PET-OMAD-S (machine-learned potential) predicts that Na substituting for In (site 1 of 2) in InSb-IV [Cmcm] (1 in 12) has a substitution energy of -0.16 eV.

PET-OMAD-S (machine-learned potential) predicts that the Pt_Rh defect in RhY₂Si₂ [C2/m] (1/6 substitution) has a substitution energy of -0.29 eV.

MACE-MPA-0 (machine-learned potential) predicts that the Sb_S defect (next to 1 Cu and 3 Ti) in CrTi₃Cu₂S₈ [R3̄m] (1/16 substitution) (remark: not the ground state) has a substitution energy of 2.38 eV.

HSE06 hybrid DFT gives the Lu_Sn defect in alpha-Sn (1/32 substitution) (remark: doubtful) a substitution energy of 0.95 eV.